DFT results

r2SCAN predicts that Al on Si's site next to interstitial H in 4H-SiC (P63mc) (4H polytype, charge 0, Cs symmetry, local vibrational mode: the 2nd highest of 4, a bend or wag of H across its bond to C) has a proportion of the vibrational mode's kinetic energy localised on the hydrogen of the defect of 0.88, a fractional contribution to the mode kinetic energy from a C neighbour 1.10 Å away from the H of the defect of 0.09, a proportion of the vibrational mode's kinetic energy localised on the aluminum of the defect of 0.03 and an inclination to the c axis of the motion of the hydrogen atom in the defect of 62 °.